Computed values

crystal, space group, method, G₀W₀ valence-band complexity factor, single-shot GW effective mass of holes in the lightest direction [mₑ], G0W0 hole effective mass along the heaviest direction [mₑ], assured p-type complexity factor calculated with G0W0, assured DOS mass m_d* for holes from G₀W₀ [mₑ]
Ra2HfTiO6, Fm-3m, G0W0 from r2SCAN, 2.0, 1.55, 1.55, 2.0, 2.45
CdP2, I4122, G0W0 from r2SCAN, 2.2, 0.37, 0.78, 1.0, 0.39
4H-SiC, P63mc, G0W0 from r2SCAN, 2.0, 1.24, 1.25, 2.0, 2.00
Ra₂HfO₄, I4/mmm, G0W0 from r2SCAN, 4.8, 0.77, 2.06, 1.4, 1.42